Calculated properties

Crystal & Space group & Case & Method & Remark & Result & experimental value \\
\hline
zinc-blende gallium arsenide(110) slab & - & film thickness 10.0 Å & LDA & - & electron affinity 4.4 eV & electron affinity 4.05 eV (single crystal, (110) face, cleaved surface) \\
Ag$_{2}$Al$_{3}$ & P$\bar{3}$m1 & - & r2SCAN & - & calculated band gap 0.0 eV & - \\
Al$_{4}$Pt(110) slab & I4/m & film thickness 4.4 Å & PBE & - & density of states within about 0.2 eV of the Fermi level 0.568 states/eV per atom & - \\
chalcopyrite copper gallium diselenide(110) slab & - & film thickness 7.9 Å & PBE+D3(BJ) & doubtful: it includes the strain energy of another functional's geometry & surface energy 0.6 J/m² & - \\
Ga$_{4}$N$_{6}$ScY & Cm & carbon at the nitrogen position (site 3 of 4), 5.56% C substitution & PBE & - & calculated gap between filled and empty levels 0.499 eV & - \\
BaO$_{12}$PbSn$_{4}$Sr$_{2}$ & P4/mmm & - & PBEsol & - & volume 14 Å³ per atom & - \\
TiMoSi2 & P-6m2 & (010) surface, 8.8 Å film & PBE & doubtful: it includes the strain energy of another functional's geometry & surface energy 2.0 J/m² & - \\
LaY & R3m & - & r2SCAN+D3(BJ) & - & density of states within about 0.4 eV of the Fermi level 1.397 states/eV per atom & - \\